Computed values

LAK on r2SCAN geometries run on amorphous multicomponent oxide with In, Ga and Zn cations in a mole ratio of 5:1:3, O atom (bonded to 1 In, 1 Ga and 2 Zn at 1.85 to 2.30 Å), no defects, quench #2 (remark: such values missed their lab check; a learned potential made the glass) finished: oxygen-17 quadrupolar coupling C_Q = 3.82 MHz
CCSD(T)//ωB97X-D3(BJ) run on gaseous GaClBr, name: bromochlorogallium (remark: not checked against measurements) finished: vertical ionisation energy (VIE) = 9.03 eV, ionization energy (adiabatic) = 7.95 eV, vertical electron affinity (VEA) = 2.51 eV, adiabatic electron affinity EA_ad = 3.13 eV, anion VDE = 3.72 eV